DFT results

PBEsol predicts that orthorhombic Ti4CN (space group Imma) has an incompressibility of 155 GPa.